According to r²SCAN, Tb3WO6(BO3) in P63, no. 173 (remark: without LO-TO splitting) has an ω_max(Γ) of 1341 cm-1. According to r2SCAN and r2SCAN+rVV10, BaSiSe3 in C2/m, no. 12 has a total (electronic + ionic) dielectric constant of 14. At the HSE06 + SOC level, holes in As2P in C2/m shows a thermoelectric power (TEP) at 600 K with doping of 1e+18 per cubic centimetre of 607 μV K⁻¹, a thermoelectric power (TEP) at 600 K with doping of 1e+19 per cubic centimetre of 410 μV K⁻¹, a thermoelectric power (TEP) at 600 K with doping of 1e+20 per cubic centimetre of 221 μV K⁻¹ and a thermoelectric power (TEP) at 600 K with doping of 1e+21 per cubic centimetre of 81 μV K⁻¹. At the r2SCAN + SOC level, electrons in Cs2PdSb2 in Cmcm (remark: The undoped crystal's own electrons and holes change the coefficient by 10 μV/K or more up to 10¹⁹ per cm³ at 900 K, and the second set's often at heavier doping and lower temperature too. Those values hang on the gap, and on giving electrons and holes the same relaxation time. HSE06 gives these bands a gap of 1.23 eV) shows a thermoelectric power (TEP) at 600 K with doping of 1e+18 per cubic centimetre of -669 μV K⁻¹, a thermoelectric power (TEP) at 600 K with doping of 1e+19 per cubic centimetre of -472 μV K⁻¹, a thermoelectric power (TEP) at 600 K with doping of 1e+20 per cubic centimetre of -278 μV K⁻¹ and a thermoelectric power (TEP) at 600 K with doping of 1e+21 per cubic centimetre of -106 μV K⁻¹. According to r2SCAN+U, LiVO2 in C2/m, no. 12 has a gravimetric heat capacity at constant volume (298 K) of 0.841 J/g·K. According to r²SCAN, AuIr5S8 in F-43m, no. 216 has an E_form of -0.4 eV atom⁻¹. According to r2SCAN+rVV10, MgSn2Se4 in C2/m, no. 12 (temperature: 300 K) has a third-order force as a percentage of the second-order force for classical thermal displacements of 22, a % of heat-carrying phonon scattering from 4ph processes of 21 and a percentage contribution of tunneling to thermal conductivity of 16. At the r²SCAN level, Ag2BeSiS4 in I-4, no. 82 shows a ν of the strongest IR band of 522 cm-1, a maximum IR mode intensity of 1235 km/mol, a total integrated IR intensity of 3560 km/mol and a highest polar longitudinal optical phonon frequency of 569 cm-1.